First-principles data

Q: What does PBE give for V3Pb (Pm-3n, cubic) (in the V3Ge lattice)?
A: The density of states within about 0.2 eV of the Fermi level is 1.216 states/eV per atom.

Q: What does PBE give for Pb3ZrTi2O9 (Pmm2) (+1% biaxial strain in the (001) plane) (remark: doubtful)?
A: The hole mass (harmonic mean over directions) is 0.582 m_e.

Q: What does PBE give for SnSi2C3 (P3m1, trigonal)?
A: The hole mass (harmonic mean over directions) is 0.491 m_e, the shear modulus (Hill average) is 130.4 GPa, the Young's modulus (Hill average) is 312.9 GPa, the elastic constant C11 is 365.2 GPa and the elastic constant C12 is 83.26 GPa.

Q: What does LDA give for Mg4SnSiO8 (P3m1, trigonal) (under uniaxial strain of +0.5% in the [0001] direction)?
A: The volume is 11.1 Å³/atom.

Q: What does PBE give for Ba2MnHgS4 (P4/mmm) (+1.5% shear strain between [100] and [001])?
A: The density of states within about 0.2 eV of the Fermi level is 0.239 states/eV per atom, the spin polarisation near the Fermi level is -71.21 %, the largest spin moment on one atom is 3.656 μB, the energy relative to the unstrained cell is 0.067 meV/atom and the shear stress is 0.048 GPa.

Task: estimate the PBEsol result for CuIn2 (P-3m1, trigonal) (under 4 GPa).
Answer: change in volume -5.512 %

Q: What does PBE give for TiTa3NbC5 (Imm2, orthorhombic) (under uniaxial strain of -0.75% in the [001] direction)?
A: The density of states within about 0.2 eV of the Fermi level is 0.309 states/eV per atom, the energy relative to the unstrained cell is 0.998 meV/atom and the uniaxial stress, positive in tension is -3.737 GPa.

Q: What does PBEsol give for FePtPd2Ni4 (Pmm2, orthorhombic) ((010) in-plane biaxial strain of +1%)?
A: The density of states within about 0.2 eV of the Fermi level is 1.133 states/eV per atom, the spin polarisation near the Fermi level is -53.40 %, the largest spin moment on one atom is 2.921 μB, the energy relative to the unstrained cell is 1.960 meV/atom and the mean in-plane stress, positive in tension is 2.465 GPa.